formula, space group, case, theory, remark, result, lab value
rhombohedral barium palladium copper phosphide (Ba2Pd6CuP), "R-3m, No. 166", "(11-20) surface, slab thickness = 10.2 Å", DFT (LDA), -, calculated band gap 0.00 eV, -
monoclinic rhodium antimonide (RhSb2), "P2_1/c, No. 14", "(001) surface, slab thickness = 9.0 Å", DFT (PBEsol), -, work function 4.58 eV, -
Fe4CoPdNi2, I4mm, "(100) surface, 9.0 Å film", DFT (r2SCAN), -, density of states within about 0.2 eV of the Fermi level 0.728 states/eV per atom; spin polarisation near the Fermi level -58.89 %; largest spin moment on one atom 3.278 μB, -
tetragonal Ti-Pd compound TiPd4, "I4/m, No. 87", "(001) surface, slab thickness = 5.8 Å", PET-OMAD-S (machine-learned potential), -, surface energy 1.86 J/m2, -
triclinic Ni-Cu compound Ni2Cu13, "P-1, No. 2", "(100) surface, slab thickness = 8.1 Å", HISS, -, work function 4.45 eV, -
Si6CSn4Ge, P1, "Sb substituting for Sn (site 2 of 4), 1 in 12", r2SCAN+D3(BJ)-ATM, -, density of states within about 0.4 eV of the Fermi level 0.160 states/eV per atom, -
ZrV2WN2, Pmma, -, DFT (r2SCAN), -, calculated band gap 0.00 eV, -
tetragonal Fe-Pt-Ni compound Fe3Pt2Ni, "P4/mmm, No. 123", "(110) surface, slab thickness = 11.2 Å", DFT (r2SCAN), -, mean distance to the nearest neighbour 2.527 Å; distance between the film's outermost nuclei 9.573 Å; shortest distance between two atoms 2.385 Å, -
Ta2VO6, P42/mnm, "Cu substituting for Ta, 1 in 8", DFT (PBEsol), not the ground state, calculated gap between filled and empty levels 0.000 eV, -
monoclinic ordered MgS0.2Te0.2Se0.6, "Cm, No. 8", -, PET-MAD-S 1.6 (machine-learned potential), -, bulk modulus 46 GPa, -
cinnabar-phase CdTe, -, -, DFT (r2SCAN), -, lattice constant a 4.560 Å; lattice constant c 10.48 Å, -
hexagonal ScSH, "P-6m2, No. 187", "(11-20) surface, slab thickness = 5.2 Å", HSE03, -, ionization energy 5.15 eV, -
O3-NaTiS2, "R-3m, No. 166", "neutral H interstitial defect, 28-atom supercell", PBEsol+DMFT, -, largest lasting moment of a d shell in the paramagnet 0.399 μB; largest instantaneous moment of a d shell 1.537 μB, -
orthorhombic Mn-Fe-Co compound MnFe3Co, "Imm2, No. 44", "(010) surface, slab thickness = 5.2 Å", hybrid DFT (HSE06), doubtful: the result may owe much to the strain of another method's geometry, net magnetic moment 2.91 μB/atom, -
monoclinic Mg-Y-Cu compound MgYCu, "C2/m, No. 12", "substitutional Cd impurity at the Mg site, 1 in every 12 substituted", DFT (r2SCAN), -, lattice constant a 10.33 Å; lattice constant b 3.961 Å; lattice constant c 7.522 Å; mean distance from the doped site to its 11 nearest neighbours 3.133 Å; change in volume per atom -0.456 %, -
monoclinic Pb2TeO5, "C2/m, No. 12", -, DFT (r2SCAN), -, density 7.331 g/cm³; mean distance to the nearest neighbour 2.009 Å; lattice constant b 5.839 Å; lattice constant c 7.382 Å; β of the conventional cell 112.7 °; mean distance from Te to its 4 nearest neighbours 1.825 Å, "Pb2TeO5 (ottoite, C2/c): density = 8.806 g/cm³ (calculated from X-ray cell)"